First-principles data

Compound & Space group & System & Functional & Remark & Result \\
\hline
hexagonal TaN (tantalum nitride) & P-6m2, no. 187 & solute Ni atoms, chemical potentials bounded by the elemental phases or spontaneous vacancy formation, competing compounds not considered & DFT-r2SCAN & this method missed its lab check; this route is in doubt & activation energy for Ta-vacancy-mediated diffusion at equilibrium under Ta-rich conditions, referenced to the most stable site 5.98 eV; equilibrium activation energy for diffusion by the Ta vacancy mechanism, relative to its most stable site (N-rich limit) 3.33 eV \\
hexagonal TaSi$_2$ (tantalum disilicide) & P6$_2$22, no. 180 & solute Ag atoms, chemical potentials bounded by the elemental phases or spontaneous vacancy formation, competing compounds not considered & RPBE on r2SCAN geometries & the same calculation in r2SCAN missed its lab check; this route is in doubt & activation energy for Ta-vacancy-mediated diffusion at equilibrium under Ta-rich conditions, referenced to the most stable site 10.65 eV; equilibrium activation energy for diffusion by the Ta vacancy mechanism, relative to its most stable site (Si-rich limit) 7.31 eV \\
trigonal Ta$_2$N (ditantalum nitride) & P-31m, no. 162 & solute Au atoms, chemical potentials bounded by the elemental phases or spontaneous vacancy formation, competing compounds not considered & PBEsol on r2SCAN geometries & the same calculation in r2SCAN missed its lab check & activation energy for Ta-vacancy-mediated diffusion at equilibrium under Ta-rich conditions, referenced to the most stable site 6.19 eV; equilibrium activation energy for diffusion by the Ta vacancy mechanism, relative to its most stable site (N-rich limit) 4.60 eV \\
cubic TaC (tantalum carbide) & Fm-3m, no. 225 & solute Ti atoms, chemical potentials bounded by the elemental phases or spontaneous vacancy formation, competing compounds not considered & RPBE on r2SCAN geometries & the same calculation in r2SCAN missed its lab check & activation energy for Ta-vacancy-mediated diffusion at equilibrium under Ta-rich conditions, referenced to the most stable site 7.79 eV; equilibrium activation energy for diffusion by the Ta vacancy mechanism, relative to its most stable site (C-rich limit) 7.37 eV \\